Within rMS-RPBEl, a neutral Ag vacancy (site 4 of 7) in Ag14GaSn in Amm2 (32-atom cell, from the pure elements) (remark: doubtful: it includes the strain energy of another functional's geometry) is found to have an E_f of 0.83 eV.
A neutral Co-on-Cu antisite in ZrCoCu2 in I4/mmm, no. 139 (36-atom supercell, referenced to the pure elements) was studied in PET-OMat-S (machine-learned potential), where its E_f equals 0.14 eV.
Within HSE, a neutral Pt vacancy defect in a sheet of AcPtI (24-atom supercell, referenced to the pure elements) (remark: doubtful: it includes the strain energy of another functional's geometry) is found to have an E_f of 1.61 eV.
Within r²SCAN, a neutral Y vacancy defect (6-fold site) in Y3VO7 in C2221, no. 20 (44-atom supercell, referenced to the pure elements) is found to have an E_f of 14.07 eV.
Within HSE, neutral interstitial B in LaRhSn3 in I4mm, no. 107 (25-atom supercell, referenced to the pure elements) (remark: doubtful: it includes the strain energy of another functional's geometry) is found to have an E_f of 2.26 eV.
A neutral Zn vacancy defect (site 4 of 4) in MgCdZn4Te6 in P1, no. 1 (36-atom supercell, referenced to the pure elements) was studied in r2SCAN+D3(BJ)-ATM (remark: doubtful: it includes the strain energy of another functional's geometry), where its E_f equals 2.88 eV.
Within r2SCAN+D3(BJ)-ATM, a neutral Be self-interstitial in RbBe4As3 in P4/mmm, no. 123 (64-atom supercell, referenced to the pure elements) (remark: doubtful) is found to have an E_f of 3.65 eV.
Within PET-OMat-S (machine-learned potential), a neutral W vacancy defect in a sheet of ordered W0.5Mo0.5STe (36-atom supercell, referenced to the pure elements) is found to have an E_f of 3.39 eV.
A neutral Fe-on-Sc antisite (site 2 of 5) in Sc12FeAl3 in P4/mmm, no. 123 (32-atom supercell, referenced to the pure elements) was studied in GGA-PBEsol, where its E_f equals 0.71 eV.
Within r²SCAN, a neutral O interstitial in Ge3Si7C2 in P3m1 (36-atom cell, from the pure elements) (remark: doubtful: the cells may differ in a second way, such as a distortion that only some of them made, so their differences needn't come from the stated change) is found to have an E_f of -3.19 eV.
Within GGA-PBEsol, a neutral Co vacancy defect in LaCoGeN in P4/nmm, no. 129 (32-atom supercell, referenced to the pure elements) is found to have an E_f of 1.55 eV.
Within r²SCAN, a neutral Ca vacancy defect in CaLa2SnO in P4/mmm, no. 123 (30-atom supercell, referenced to the pure elements) is found to have an E_f of -0.11 eV.